Computed values

According to r2SCAN+rVV10, the band of the bend of OH bonded to Si (mixed with the Si-O stretch of OH bonded to Si; one mode per cell) at the reacting site before the step O-H* + SiMe3(NMe2) → O-SiMe3* + HNMe2 on dried amorphous SiO2, with strained, exposed Si and 1.4 free OH per nm² (1.5 nm² cell) (remark: not checked against measurements; one small patch, and a learned potential made the glass) has an infrared intensity I_⊥ (per cell, field perpendicular to the surface plane) of 54 km/mol.
At the r2SCAN+SOC + Boltzmann transport with a constant mean free path level, orthorhombic Lu3Os (Pnma) (r2SCAN structure, axes c < a < b) (remark: the same calculation in r2SCAN missed its lab check) shows an effective carrier density derived from the magnitude of the averaged Hall coefficient at 295 K of 0.704 ×10²² cm⁻³ and a Hall-effect mobility at 295 K per nm of carrier mean free path of 2.25 cm²/Vs.